monoclinic Zn2CdMgO4 (space group P2/m), neutral Cd antisite on the Mg site, 32-atom cell, μ_i = μ_i(pure element); DFT-r2SCAN; defect formation energy 3.33 eV
orthorhombic RhIrMo2 (space group Pmm2), neutral Mo vacancy (site 2 of 2), 32-atom cell, μ_i = μ_i(pure element); DFT-PBEsol; defect formation energy 3.26 eV
Co2Ni3Cu (space group P-3m1), neutral Cu vacancy, 36-atom cell, from the pure elements; DFT-PBEsol; defect formation energy 1.66 eV
monoclinic Sn2PbMgTe4 (space group P2/m), neutral Te vacancy (next to 1 Mg, 2 Pb and 3 Sn), 32-atom cell, μ_i = μ_i(pure element); DFT-HSE06 (remark: doubtful: it includes the strain energy of another functional's geometry); defect formation energy 2.25 eV
Cs2PtH4 (space group P42/mnm), neutral Cs vacancy, 28-atom cell, from the pure elements; MACE-MPA-0+D3(BJ) (machine-learned potential); defect formation energy 2.09 eV
hexagonal AlLaGe (space group P63/mmc), neutral Al antisite on the Ge site, 48-atom cell, μ_i = μ_i(pure element); PET-OMAD-S (machine-learned potential); defect formation energy 0.79 eV
orthorhombic Al3GaIn3As7 (space group Imm2), neutral As vacancy (site 5 of 7), 28-atom cell, μ_i = μ_i(pure element); BEEF-vdW (remark: doubtful: it includes the strain energy of another functional's geometry); defect formation energy 2.30 eV
tetragonal GaPd2Y2 (space group P4/mbm), neutral Pd antisite on the Ga site, 30-atom cell, μ_i = μ_i(pure element); DFT-PBEsol; defect formation energy -0.03 eV
hexagonal MoW3Se4Te4 (space group P-6m2), neutral Se antisite on the Mo site, 48-atom cell, μ_i = μ_i(pure element); r²SCAN+rVV10; defect formation energy 4.64 eV
tetragonal CuPd6Nb (space group P4/mmm), neutral Pd antisite on the Cu site, 32-atom cell, μ_i = μ_i(pure element); PET-OMat-S (machine-learned potential); defect formation energy 0.20 eV
Bi2Sb2S3Se3, neutral S antisite on the Bi site (3-fold site) in a sheet, 30-atom cell, μ_i = μ_i(pure element); DFT-HSE06; defect formation energy 1.65 eV
tetragonal CoNb4As (space group P4/mcc), neutral As antisite on the Nb site, 24-atom cell, μ_i = μ_i(pure element); PET-OMat-S (machine-learned potential); defect formation energy 0.13 eV
tetragonal Fe2SSe (space group P4mm), neutral Fe vacancy, 32-atom cell, μ_i = μ_i(pure element); SevenNet-l3i5 (machine-learned potential) (remark: doubtful: it includes the strain energy of another functional's geometry); defect formation energy 1.02 eV
tetragonal CaB2H8 (space group P42/m), neutral H self-interstitial, 44-atom cell, μ_i = μ_i(pure element); DFT-HSE06 (remark: doubtful: it includes the strain energy of another functional's geometry); defect formation energy 3.26 eV
triclinic BiSrBS4 (space group P-1), neutral S antisite on the Bi site, 28-atom cell, μ_i = μ_i(pure element); DFT-r2SCAN; defect formation energy 2.11 eV
tetragonal ZnCdMg2O4 (space group P4/mmm), neutral Mg vacancy (site 1 of 2), 32-atom cell, μ_i = μ_i(pure element); DFT-r2SCAN; defect formation energy 7.80 eV
L12 SnNi3, neutral Sn vacancy, 32-atom supercell, Sn-rich conditions; PET-OMat-S (machine-learned potential); defect formation energy 3.25 eV
rhombohedral ZnHgSSe (space group R3m), neutral Zn vacancy, 28-atom cell, μ_i = μ_i(pure element); DFT-PBEsol; defect formation energy 2.39 eV
cubic Fe4LaSr3O12 (space group Im-3m), neutral Sr vacancy, 40-atom cell, μ_i = μ_i(pure element); r²SCAN+rVV10 (remark: doubtful: it includes the strain energy of another functional's geometry); defect formation energy 8.04 eV
Zr2Sb (space group I4/mmm), neutral Zr vacancy (5-fold site), 30-atom cell, Zr-rich; DFT-r2SCAN; defect formation energy 2.13 eV
tetragonal Pt2MnTa (space group P4/mmm), neutral Mn vacancy, 32-atom cell, μ_i = μ_i(pure element); DFT-r2SCAN; defect formation energy 2.18 eV
monoclinic SnCd2Pb4Te7 (space group Cm), neutral Te vacancy (site 7 of 7), 42-atom cell, μ_i = μ_i(pure element); DFT-PBEsol; defect formation energy 1.99 eV
tetragonal Sn2InMg7 (space group I4/mmm), neutral Mg antisite on the Sn site, 30-atom cell, μ_i = μ_i(pure element); DFT-r2SCAN; defect formation energy 1.73 eV
CdZn3Se2Te2 (space group Pmm2), neutral Zn vacancy (next to 4 Te), 32-atom cell, from the pure elements; DFT-HSE06 (remark: doubtful: it includes the strain energy of another functional's geometry); defect formation energy 3.16 eV
hexagonal GaAuCr4C2 (space group P-6m2), neutral Cr vacancy (site 2 of 2), 32-atom cell, μ_i = μ_i(pure element); DFT-r2SCAN (remark: doubtful: the cells may be in different spin or electronic states, so their differences needn't come from the stated change); defect formation energy -0.79 eV
monoclinic WNb2Zr2C5 (space group Cm), neutral Zr vacancy (site 1 of 2), 30-atom cell, μ_i = μ_i(pure element); DFT (LDA) (remark: doubtful: it includes the strain energy of another functional's geometry); defect formation energy 7.27 eV
monoclinic BiSnCuSe3 (space group P21/m), neutral Bi vacancy, 24-atom cell, μ_i = μ_i(pure element); DFT-PBEsol; defect formation energy 1.41 eV
tetragonal Hg2Rh (space group P4/mmm), neutral Hg antisite on the Rh site, 24-atom supercell, Rh-rich conditions; MS1 (remark: doubtful: it includes the strain energy of another functional's geometry); defect formation energy 0.75 eV
orthorhombic AuPd (space group Pmma), neutral Pd vacancy, 32-atom supercell, Au-rich conditions; DFT-PBEsol; defect formation energy 0.89 eV
MgPd2Zn (space group P4/mmm), neutral Pd-on-Zn antisite, 32-atom cell, from the pure elements; DFT-r2SCAN; defect formation energy 0.81 eV
tetragonal Rh4HfLa2Ge3 (space group P-4m2), neutral Rh vacancy (site 1 of 3), 30-atom cell, μ_i = μ_i(pure element); DFT-r2SCAN; defect formation energy 2.07 eV
hexagonal Zr2S (space group P63/mmc), neutral Zr vacancy, 24-atom supercell, S-rich conditions; DFT-r2SCAN; defect formation energy 1.31 eV